## a Si dangling bond (backed by one Ge, one O and one Si) with added OH near the interface of HfO2/SiO2 on Si0.75Ge0.25(001) strained to Si, 0.6 Å into the Si0.75Ge0.25 from interface 1, the upper (001) face of Si0.75Ge0.25 against SiO2
r2SCAN meta-GGA results
remark: one site in one model; shallow levels aren't counted; a lower structure may be missing
stable charge across the gap of Si0.75Ge0.25: 0.00 e

## Si dangling bond (backed by three O) with added H near the interface of SiO2 on Si0.75Ge0.25(110) strained to Si, depth in a-SiO2 = 4.3 Å, relative to interface 2
r2SCAN meta-GGA results
remark: one site in one model; shallow levels aren't counted; a lower structure may be missing
stable charge across the gap of Si0.75Ge0.25: 0.00 e